Relaxed structures from a DFT study of B on C's site next to vanadium (V, which isn't a vacancy) on Si's site in SiC (P63mc)

They can include metastable forms and reference structures, such as a clean host or a free molecule. Learned potentials proposed many of the starting structures, and made any amorphous part.

A periodic cell (BC199Si199V), relaxed in r2SCAN:
400
Lattice="15.3893 0 0 -7.6947 13.3275 0 0 0 20.1545" pbc="T T T"
Si -0.001 0 0
Si 3.077 0 -0.001
Si 12.311 0.001 -0.001
Si -1.54 2.666 -0.001
Si 1.538 2.666 -0.001
Si -3.078 5.331 -0.001
Si -0.001 5.332 0
Si 3.077 5.331 -0.001
Si -4.617 7.997 -0.001
Si -1.539 7.997 0
Si 1.538 7.997 0
Si 4.616 7.997 -0.001
Si 7.694 7.997 -0.001
Si -6.156 10.662 0
Si -3.078 10.662 -0.001
Si -0.001 10.662 -0.001
Si 3.077 10.662 -0.001
Si 6.155 10.662 0
C -0.001 0 1.889
C 3.077 0 1.888
C 6.155 0.001 1.888
C 9.233 0.001 1.888
C 12.311 0 1.888
C -1.539 2.666 1.889
C 1.538 2.666 1.889
C 4.617 2.666 1.888
C 7.694 2.666 1.888
C 10.772 2.666 1.888
C -3.078 5.332 1.889
C 0 5.332 1.889
C 3.077 5.332 1.889
C 6.155 5.331 1.888
C 9.233 5.331 1.888
C -4.617 7.997 1.889
C -1.539 7.997 1.889
C 1.538 7.997 1.889
C 4.616 7.997 1.889
C 7.694 7.997 1.888
C -6.156 10.662 1.889
C -3.078 10.662 1.889
C -0.001 10.662 1.889
C 3.077 10.662 1.889
C 6.155 10.662 1.889
Si -0.001 1.777 2.519
Si 3.077 1.777 2.517
Si 6.155 1.778 2.517
Si 9.233 1.778 2.517
Si 12.311 1.777 2.517
Si -1.539 4.443 2.519
Si 1.538 4.443 2.519
Si 4.616 4.443 2.518
Si 7.694 4.443 2.517
Si 10.772 4.443 2.518
Si -3.078 7.108 2.519
Si -0.001 7.108 2.519
Si 3.077 7.108 2.519
Si 6.155 7.109 2.517
Si 9.233 7.109 2.517
Si -4.617 9.774 2.519
Si -1.539 9.774 2.519
Si 1.538 9.774 2.519
Si 4.616 9.774 2.519
Si 7.694 9.774 2.519
Si -6.156 12.439 2.519
Si -3.079 12.439 2.517
Si -0.001 12.439 2.518
Si 3.078 12.439 2.517
Si 6.155 12.439 2.519
C -0.001 1.777 4.414
C 3.076 1.777 4.413
C 6.155 1.777 4.416
C 9.233 1.777 4.416
C 12.312 1.777 4.413
C -1.539 4.443 4.415
C 1.538 4.443 4.415
C 4.616 4.443 4.414
C 7.694 4.443 4.416
C 10.772 4.443 4.414
C -3.078 7.108 4.415
C -0.001 7.108 4.415
C 3.077 7.109 4.415
C 6.155 7.11 4.413
C 9.233 7.11 4.413
C -4.618 9.774 4.414
C -1.54 9.774 4.415
C 1.539 9.774 4.415
C 4.617 9.774 4.414
C 7.694 9.774 4.415
C -6.156 12.439 4.415
C -3.08 12.439 4.413
C -0.001 12.439 4.414
C 3.079 12.439 4.413
C 6.155 12.439 4.415
Si -0.001 0 5.038
Si 3.077 0 5.037
Si 12.312 0 5.037
Si -1.539 2.666 5.037
Si 1.538 2.666 5.037
Si 4.614 2.665 5.034
Si 7.694 2.666 5.036
Si 10.775 2.665 5.034
Si -3.078 5.332 5.038
Si -0.001 5.332 5.038
Si 3.077 5.332 5.038
Si 6.154 5.334 5.034
Si 9.234 5.334 5.034
Si -4.617 7.998 5.037
Si -1.539 7.997 5.038
Si 1.538 7.997 5.038
Si 4.616 7.998 5.037
Si 7.694 7.998 5.037
Si -6.156 10.663 5.038
Si -3.079 10.662 5.037
Si -0.001 10.662 5.038
Si 3.078 10.662 5.037
Si 6.155 10.662 5.038
Si -1.541 13.326 5.034
Si 1.54 13.326 5.034
C -0.001 0 6.927
C 3.077 0 6.927
C 12.312 0 6.927
C -1.538 2.665 6.926
C 1.537 2.665 6.926
C 4.611 2.664 6.923
C 7.694 2.666 6.941
C 10.777 2.664 6.923
C -3.078 5.332 6.927
C -0.001 5.331 6.927
C 3.077 5.332 6.927
C 6.155 5.337 6.923
C 9.234 5.337 6.923
C -4.617 7.998 6.926
C -1.54 7.997 6.927
C 1.538 7.997 6.927
C 4.616 7.998 6.926
C 7.694 7.998 6.927
C -6.157 10.663 6.928
C -3.08 10.662 6.926
C -0.001 10.662 6.927
C 3.079 10.662 6.926
C 6.156 10.663 6.928
C -1.544 13.325 6.923
C 1.543 13.325 6.923
Si 7.694 0.87 7.543
Si 6.139 3.564 7.543
Si 9.25 3.564 7.543
Si 1.537 0.889 7.559
Si 4.614 0.888 7.559
Si 10.774 0.888 7.559
Si 13.851 0.889 7.559
Si -0.001 3.554 7.557
Si 3.073 3.555 7.558
Si 12.316 3.555 7.558
Si -1.539 6.22 7.558
Si 1.538 6.22 7.558
Si 4.614 6.224 7.558
Si 7.694 6.223 7.559
Si 10.775 6.224 7.558
Si -3.078 8.885 7.557
Si -0.001 8.885 7.558
Si 3.077 8.885 7.557
Si 6.155 8.886 7.559
Si 9.233 8.886 7.559
Si -1.542 11.547 7.558
Si 1.541 11.547 7.558
Si -4.618 11.55 7.559
Si 4.617 11.55 7.559
Si 7.694 11.551 7.559
C 7.694 0.799 9.432
C 6.077 3.6 9.432
C 9.311 3.6 9.432
C 1.536 0.888 9.454
C 4.613 0.887 9.455
C 10.775 0.887 9.455
C 13.852 0.888 9.454
C -0.001 3.556 9.452
C 3.062 3.555 9.453
C 12.326 3.555 9.453
C -1.538 6.221 9.453
C 1.537 6.221 9.453
C 4.608 6.233 9.453
C 7.694 6.224 9.455
C 10.78 6.233 9.453
C -3.077 8.885 9.452
C -0.001 8.884 9.453
C 3.076 8.885 9.452
C 6.155 8.887 9.454
C 9.234 8.887 9.454
C -4.619 11.549 9.454
C -1.546 11.537 9.453
C 1.545 11.537 9.453
C 4.618 11.55 9.454
C 7.694 11.551 9.455
V 7.694 2.666 9.959
Si -0.001 -0.001 10.079
Si -1.532 2.665 10.08
Si 1.531 2.665 10.08
Si 4.589 2.661 10.091
Si 10.799 2.661 10.091
Si -3.074 5.334 10.078
Si -0.001 5.332 10.077
Si 3.073 5.334 10.078
Si 6.146 5.357 10.091
Si 9.242 5.357 10.091
Si -4.615 8.004 10.08
Si -1.539 7.997 10.077
Si 1.538 7.997 10.077
Si 4.613 8.004 10.08
Si 7.694 8.003 10.081
Si -6.157 10.663 10.079
Si -3.083 10.656 10.08
Si -0.001 10.658 10.078
Si 3.082 10.656 10.08
Si 6.156 10.663 10.079
Si -4.623 13.325 10.081
Si -1.557 13.307 10.091
Si 1.556 13.307 10.091
Si 4.622 13.325 10.081
B 7.694 2.666 11.9
C -0.001 0 11.968
C -1.529 2.665 11.968
C 1.528 2.665 11.968
C 4.577 2.665 11.97
C 10.811 2.665 11.97
C -3.075 5.333 11.967
C -0.001 5.332 11.966
C 3.074 5.333 11.967
C 6.136 5.366 11.97
C 9.252 5.366 11.97
C -4.613 8.006 11.968
C -1.539 7.997 11.966
C 1.538 7.996 11.966
C 4.612 8.006 11.968
C 7.694 8.003 11.969
C -6.157 10.663 11.968
C -3.084 10.654 11.968
C -0.001 10.659 11.967
C 3.083 10.654 11.968
C 6.156 10.663 11.968
C -4.623 13.325 11.969
C -1.56 13.294 11.97
C 1.559 13.294 11.97
C 4.621 13.325 11.969
Si -0.001 1.777 12.6
Si 3.059 1.776 12.602
Si 6.11 1.751 12.579
Si 9.278 1.751 12.579
Si 12.329 1.776 12.602
Si -1.537 4.443 12.598
Si 1.536 4.443 12.598
Si 4.613 4.445 12.598
Si 10.775 4.445 12.598
Si 7.694 4.495 12.579
Si -3.077 7.11 12.598
Si -0.001 7.108 12.597
Si 3.076 7.11 12.598
Si 6.147 7.125 12.602
Si 9.241 7.125 12.602
Si -4.618 9.774 12.6
Si -1.541 9.772 12.598
Si 1.539 9.772 12.598
Si 4.617 9.774 12.6
Si 7.694 9.777 12.6
Si -6.159 12.438 12.6
Si -3.089 12.424 12.602
Si -0.001 12.436 12.598
Si 3.088 12.424 12.602
Si 6.158 12.438 12.6
C -0.001 1.777 14.495
C 3.072 1.776 14.496
C 6.144 1.771 14.49
C 9.244 1.771 14.49
C 12.316 1.776 14.496
C -1.539 4.443 14.493
C 1.538 4.443 14.493
C 4.616 4.443 14.493
C 10.772 4.443 14.492
C 7.694 4.456 14.49
C -3.078 7.109 14.493
C -0.001 7.108 14.493
C 3.077 7.109 14.493
C 6.154 7.114 14.496
C 9.234 7.114 14.496
C -4.618 9.774 14.496
C -1.54 9.774 14.493
C 1.539 9.774 14.493
C 4.617 9.774 14.496
C 7.694 9.775 14.495
C -6.158 12.439 14.495
C -3.083 12.435 14.496
C -0.001 12.439 14.492
C 3.082 12.435 14.496
C 6.156 12.439 14.495
Si -0.001 0 15.118
Si 3.076 -0.001 15.118
Si 6.152 0 15.114
Si 9.236 0 15.114
Si 12.313 -0.001 15.118
Si -1.538 2.666 15.118
Si 1.537 2.666 15.118
Si 4.614 2.664 15.114
Si 7.694 2.666 15.088
Si 10.774 2.664 15.114
Si -3.079 5.331 15.115
Si -0.001 5.331 15.116
Si 3.078 5.331 15.115
Si 6.156 5.334 15.114
Si 9.232 5.334 15.114
Si -4.617 7.998 15.118
Si -1.539 7.997 15.116
Si 1.538 7.997 15.116
Si 4.616 7.998 15.119
Si 7.694 7.999 15.118
Si -6.157 10.663 15.118
Si -3.079 10.661 15.118
Si -0.001 10.663 15.115
Si 3.078 10.661 15.118
Si 6.155 10.663 15.118
C -0.001 0 17.007
C 3.077 0 17.007
C 6.155 -0.001 17.005
C 9.233 -0.001 17.004
C 12.311 0 17.007
C -1.539 2.666 17.007
C 1.538 2.666 17.007
C 4.615 2.666 17.005
C 7.694 2.666 16.991
C 10.773 2.666 17.005
C -3.078 5.332 17.005
C -0.001 5.332 17.006
C 3.077 5.332 17.005
C 6.154 5.332 17.005
C 9.234 5.332 17.005
C -4.617 7.997 17.007
C -1.539 7.997 17.006
C 1.538 7.997 17.006
C 4.616 7.997 17.007
C 7.694 7.998 17.007
C -6.156 10.662 17.007
C -3.078 10.662 17.007
C -0.001 10.662 17.005
C 3.077 10.662 17.007
C 6.155 10.662 17.007
Si 1.538 0.889 17.637
Si 4.617 0.889 17.634
Si 7.694 0.891 17.629
Si 10.772 0.889 17.634
Si 13.85 0.889 17.637
Si -0.001 3.555 17.637
Si 3.078 3.555 17.635
Si 6.157 3.553 17.629
Si 9.231 3.553 17.629
Si 12.311 3.555 17.635
Si -1.54 6.22 17.635
Si 1.538 6.22 17.635
Si 4.616 6.219 17.635
Si 7.694 6.219 17.634
Si 10.772 6.219 17.635
Si -3.078 8.885 17.637
Si -0.001 8.885 17.635
Si 3.077 8.885 17.637
Si 6.155 8.885 17.637
Si 9.233 8.885 17.637
Si -4.617 11.551 17.637
Si -1.539 11.551 17.635
Si 1.538 11.551 17.635
Si 4.616 11.551 17.637
Si 7.694 11.551 17.637
C 1.538 0.889 19.532
C 4.616 0.889 19.531
C 7.694 0.89 19.528
C 10.772 0.889 19.531
C 13.85 0.889 19.532
C -0.001 3.555 19.532
C 3.077 3.555 19.531
C 6.156 3.554 19.528
C 9.232 3.554 19.528
C 12.311 3.555 19.531
C -1.539 6.22 19.531
C 1.538 6.22 19.531
C 4.616 6.22 19.531
C 7.694 6.22 19.531
C 10.772 6.22 19.531
C -3.078 8.885 19.532
C -0.001 8.885 19.531
C 3.077 8.885 19.532
C 6.155 8.885 19.532
C 9.233 8.885 19.532
C -4.617 11.551 19.532
C -1.539 11.551 19.531
C 1.538 11.551 19.531
C 4.616 11.551 19.532
C 7.694 11.551 19.532
Si 6.156 0.001 20.152
Si 9.233 0.001 20.152
Si 4.617 2.666 20.152
Si 7.694 2.666 20.151
Si 10.771 2.666 20.152
Si 6.155 5.331 20.152
Si 9.233 5.331 20.152

A periodic cell (BC199Si199V, charge -1, net moment 1 μB), relaxed in r2SCAN:
400
Lattice="15.3893 0 0 -7.6947 13.3275 0 0 0 20.1545" pbc="T T T"
Si 0 0 -0.001
Si 3.078 0 -0.001
Si 6.156 0 -0.002
Si 9.233 0 -0.002
Si 12.311 0 -0.001
Si -1.539 2.666 -0.001
Si 1.539 2.666 -0.001
Si -3.078 5.331 -0.001
Si 0 5.331 -0.001
Si 3.078 5.331 -0.001
Si -4.617 7.996 -0.001
Si -1.539 7.996 0
Si 1.538 7.996 0
Si 4.616 7.996 -0.001
Si -6.156 10.662 -0.001
Si -3.078 10.662 0
Si 0 10.662 0
Si 3.077 10.662 0
Si 6.155 10.662 -0.001
C 0 0 1.889
C 3.077 0 1.888
C 6.156 0.001 1.889
C 9.233 0.001 1.889
C 12.311 0 1.888
C -1.539 2.666 1.888
C 1.538 2.666 1.888
C 4.617 2.666 1.888
C 7.694 2.666 1.888
C 10.772 2.666 1.888
C -3.078 5.332 1.888
C 0 5.332 1.889
C 3.077 5.332 1.888
C 6.156 5.331 1.888
C 9.233 5.331 1.888
C -4.617 7.997 1.888
C -1.539 7.997 1.889
C 1.539 7.997 1.889
C 4.616 7.997 1.888
C 7.694 7.998 1.886
C -6.156 10.663 1.888
C -3.078 10.662 1.889
C 0 10.662 1.89
C 3.077 10.662 1.889
C 6.156 10.663 1.888
Si 0 1.777 2.519
Si 3.077 1.777 2.517
Si 6.157 1.778 2.521
Si 9.232 1.778 2.521
Si 12.312 1.777 2.517
Si -1.539 4.443 2.52
Si 1.539 4.443 2.52
Si 4.616 4.443 2.518
Si 7.694 4.442 2.52
Si 10.772 4.443 2.518
Si -3.078 7.109 2.52
Si 0 7.109 2.52
Si 3.078 7.109 2.52
Si 6.156 7.11 2.517
Si 9.233 7.11 2.517
Si -4.617 9.774 2.519
Si -1.539 9.774 2.521
Si 1.539 9.774 2.521
Si 4.617 9.774 2.519
Si 7.694 9.774 2.519
Si -6.156 12.44 2.519
Si -3.078 12.44 2.519
Si 0 12.44 2.52
Si 3.078 12.44 2.519
Si 6.155 12.44 2.519
C 0 1.777 4.413
C 3.075 1.776 4.41
C 6.156 1.778 4.417
C 9.232 1.778 4.417
C 12.314 1.776 4.41
C -1.539 4.443 4.414
C 1.539 4.443 4.414
C 4.616 4.444 4.412
C 7.694 4.443 4.416
C 10.773 4.444 4.412
C -3.078 7.109 4.414
C 0 7.109 4.415
C 3.078 7.109 4.414
C 6.156 7.113 4.409
C 9.233 7.113 4.409
C -4.617 9.776 4.413
C -1.539 9.775 4.415
C 1.539 9.775 4.415
C 4.617 9.776 4.413
C 7.694 9.776 4.414
C -6.156 12.44 4.414
C -3.079 12.44 4.413
C 0 12.44 4.415
C 3.079 12.44 4.413
C 6.156 12.44 4.414
Si 0 0.001 5.039
Si 3.077 0.001 5.039
Si 6.154 0 5.04
Si 9.235 0 5.04
Si 12.311 0.001 5.039
Si -1.539 2.666 5.038
Si 1.538 2.666 5.038
Si 4.613 2.665 5.035
Si 10.776 2.665 5.035
Si -3.079 5.332 5.039
Si 0 5.332 5.039
Si 3.078 5.332 5.039
Si 6.155 5.337 5.034
Si 9.234 5.337 5.034
Si -4.618 7.999 5.038
Si -1.54 7.998 5.04
Si 1.539 7.998 5.04
Si 4.617 7.999 5.038
Si 7.694 7.999 5.038
Si -6.156 10.664 5.039
Si -3.079 10.664 5.039
Si 0 10.664 5.041
Si 3.078 10.664 5.039
Si 6.156 10.664 5.039
Si 7.694 2.667 5.05
C 0 0.001 6.927
C 3.077 0.001 6.927
C 12.312 0.001 6.927
C -1.537 2.666 6.925
C 1.537 2.666 6.925
C 4.607 2.663 6.915
C 10.781 2.663 6.915
C -3.078 5.333 6.927
C 0 5.332 6.927
C 3.078 5.333 6.927
C 6.153 5.344 6.914
C 9.235 5.344 6.914
C -4.617 8.002 6.924
C -1.539 7.998 6.927
C 1.539 7.998 6.927
C 4.616 8.002 6.924
C 7.694 8 6.926
C -6.156 10.664 6.927
C -3.08 10.663 6.926
C 0 10.663 6.929
C 3.079 10.663 6.926
C 6.156 10.664 6.927
C -1.543 13.326 6.924
C 1.543 13.326 6.924
C 7.694 2.671 6.951
Si 1.539 0.89 7.56
Si 4.618 0.891 7.561
Si 7.694 0.871 7.567
Si 10.771 0.891 7.561
Si 13.85 0.89 7.56
Si 0 3.554 7.558
Si 3.075 3.554 7.56
Si 6.129 3.572 7.551
Si 9.26 3.572 7.551
Si 12.314 3.554 7.56
Si -1.539 6.22 7.559
Si 1.539 6.22 7.559
Si 4.616 6.226 7.56
Si 7.694 6.222 7.558
Si 10.773 6.226 7.56
Si -3.079 8.887 7.559
Si 0 8.886 7.56
Si 3.078 8.887 7.559
Si 6.155 8.888 7.559
Si 9.233 8.888 7.559
Si -1.542 11.549 7.564
Si 1.541 11.549 7.564
Si -4.617 11.552 7.56
Si 4.616 11.552 7.56
Si 7.694 11.552 7.559
C 7.694 0.756 9.434
C 6.048 3.63 9.404
C 9.341 3.63 9.404
C 1.537 0.889 9.454
C 4.616 0.89 9.455
C 10.773 0.89 9.455
C 13.852 0.889 9.454
C 0 3.556 9.452
C 3.058 3.555 9.452
C 12.331 3.555 9.452
C -1.537 6.221 9.453
C 1.537 6.221 9.453
C 4.604 6.244 9.452
C 7.694 6.227 9.454
C 10.785 6.244 9.452
C -3.077 8.885 9.452
C 0 8.882 9.454
C 3.077 8.885 9.452
C 6.155 8.89 9.454
C 9.234 8.89 9.454
C -1.552 11.528 9.455
C 1.551 11.528 9.455
C -4.618 11.551 9.455
C 4.618 11.551 9.455
C 7.694 11.552 9.454
V 7.694 2.668 9.939
Si 0 0.001 10.079
Si 3.078 0.002 10.08
Si 12.311 0.002 10.08
Si -1.533 2.667 10.079
Si 1.532 2.667 10.079
Si 4.605 2.673 10.083
Si 10.784 2.673 10.083
Si -3.077 5.334 10.076
Si 0 5.332 10.076
Si 3.076 5.334 10.076
Si 6.14 5.352 10.084
Si 9.248 5.352 10.084
Si -4.613 8.005 10.079
Si -1.539 7.996 10.077
Si 1.539 7.996 10.077
Si 4.613 8.005 10.079
Si 7.694 8 10.079
Si -6.156 10.664 10.079
Si -3.083 10.654 10.08
Si 0 10.658 10.078
Si 3.082 10.654 10.08
Si 6.156 10.664 10.079
Si -1.548 13.304 10.089
Si 1.548 13.304 10.089
B 7.694 2.643 11.938
C 0 -0.001 11.968
C -1.528 2.664 11.968
C 1.527 2.664 11.968
C 4.575 2.665 11.968
C 10.813 2.665 11.968
C -3.075 5.333 11.966
C 0 5.332 11.966
C 3.075 5.333 11.966
C 6.138 5.364 11.969
C 9.251 5.364 11.969
C -4.614 8.005 11.968
C -1.539 7.996 11.966
C 1.538 7.996 11.966
C 4.613 8.005 11.968
C 7.694 8.002 11.969
C -6.157 10.662 11.968
C -3.086 10.651 11.969
C 0 10.657 11.968
C 3.086 10.651 11.969
C 6.157 10.662 11.968
C -4.622 13.324 11.969
C -1.563 13.289 11.973
C 1.563 13.289 11.973
C 4.622 13.324 11.969
Si 0 1.777 12.598
Si 3.064 1.778 12.597
Si 6.122 1.757 12.582
Si 9.267 1.757 12.582
Si 12.325 1.778 12.597
Si -1.539 4.442 12.595
Si 1.538 4.442 12.595
Si 4.619 4.44 12.593
Si 10.77 4.44 12.593
Si 7.694 4.464 12.567
Si -3.079 7.108 12.595
Si 0 7.108 12.595
Si 3.078 7.108 12.595
Si 6.149 7.117 12.598
Si 9.24 7.117 12.598
Si -4.618 9.772 12.599
Si -1.54 9.773 12.596
Si 1.54 9.773 12.596
Si 4.618 9.772 12.599
Si 7.694 9.774 12.597
Si -6.157 12.438 12.597
Si -3.086 12.424 12.6
Si 0 12.44 12.595
Si 3.085 12.424 12.6
Si 6.157 12.438 12.597
C 0 1.776 14.495
C 3.071 1.774 14.495
C 6.136 1.763 14.503
C 9.253 1.763 14.503
C 12.318 1.774 14.495
C -1.539 4.442 14.493
C 1.538 4.442 14.493
C 4.617 4.44 14.493
C 10.772 4.44 14.493
C 7.694 4.455 14.492
C -3.079 7.107 14.493
C 0 7.107 14.492
C 3.078 7.107 14.493
C 6.154 7.112 14.495
C 9.234 7.112 14.495
C -4.619 9.772 14.496
C -1.54 9.772 14.494
C 1.539 9.772 14.494
C 4.618 9.772 14.496
C 7.694 9.774 14.494
C -6.158 12.437 14.495
C -3.084 12.432 14.497
C 0 12.439 14.495
C 3.084 12.432 14.497
C 6.157 12.437 14.495
Si 0 -0.001 15.116
Si 6.151 -0.001 15.115
Si 9.238 -0.001 15.115
Si -1.539 2.664 15.116
Si 1.538 2.664 15.116
Si 4.616 2.66 15.115
Si 7.694 2.661 15.08
Si 10.773 2.66 15.115
Si 0 5.33 15.114
Si 3.081 5.328 15.113
Si 6.16 5.33 15.11
Si 9.229 5.33 15.11
Si 12.308 5.328 15.112
Si -1.54 7.996 15.114
Si 1.539 7.996 15.114
Si 4.618 7.995 15.116
Si 7.694 7.996 15.115
Si 10.771 7.995 15.116
Si -6.157 10.661 15.116
Si -3.08 10.66 15.117
Si 0 10.664 15.114
Si 3.079 10.66 15.117
Si 6.156 10.661 15.116
Si -4.618 13.326 15.116
Si 4.618 13.326 15.116
C 0 0 17.007
C 3.077 -0.001 17.007
C 12.312 -0.001 17.007
C -1.538 2.666 17.007
C 1.538 2.666 17.007
C 4.613 2.666 17.008
C 7.694 2.664 16.992
C 10.775 2.666 17.008
C -3.078 5.331 17.005
C 0 5.331 17.005
C 3.077 5.331 17.005
C 6.154 5.331 17.005
C 9.235 5.331 17.005
C -4.616 7.996 17.007
C -1.539 7.996 17.005
C 1.539 7.996 17.005
C 4.616 7.996 17.007
C 7.694 7.996 17.006
C -6.156 10.661 17.007
C -3.078 10.66 17.008
C 0 10.66 17.006
C 3.078 10.66 17.008
C 6.156 10.661 17.007
C -1.54 13.323 17.009
C 1.539 13.323 17.009
Si 1.539 0.888 17.635
Si 4.618 0.888 17.634
Si 7.694 0.89 17.629
Si 10.771 0.888 17.634
Si 13.85 0.888 17.635
Si 0 3.554 17.635
Si 3.078 3.554 17.635
Si 6.158 3.551 17.628
Si 9.231 3.551 17.628
Si 12.311 3.554 17.635
Si -1.54 6.219 17.634
Si 1.539 6.219 17.634
Si 4.617 6.217 17.634
Si 7.694 6.217 17.632
Si 10.772 6.217 17.634
Si -3.078 8.884 17.636
Si 0 8.884 17.634
Si 3.078 8.884 17.636
Si 6.155 8.884 17.635
Si 9.233 8.884 17.635
Si -4.617 11.55 17.635
Si -1.539 11.55 17.636
Si 1.538 11.55 17.636
Si 4.616 11.55 17.635
Si 7.694 11.55 17.635
C 1.539 0.889 19.532
C 4.616 0.888 19.532
C 7.694 0.889 19.529
C 10.772 0.888 19.532
C 13.85 0.889 19.532
C 0 3.555 19.531
C 3.077 3.554 19.532
C 6.156 3.553 19.528
C 9.233 3.553 19.528
C 12.312 3.554 19.532
C -1.539 6.22 19.531
C 1.538 6.22 19.531
C 4.616 6.219 19.531
C 7.694 6.219 19.53
C 10.773 6.219 19.531
C -3.078 8.884 19.532
C 0 8.884 19.532
C 3.077 8.884 19.532
C 6.155 8.885 19.531
C 9.234 8.885 19.531
C -1.539 11.549 19.533
C 1.538 11.549 19.533
C -4.617 11.55 19.532
C 4.616 11.55 19.532
C 7.694 11.551 19.532
Si 4.618 2.666 20.152
Si 7.694 2.665 20.152
Si 10.771 2.666 20.152
Si 6.156 5.33 20.152
Si 9.233 5.33 20.152
Si 7.694 7.996 20.152
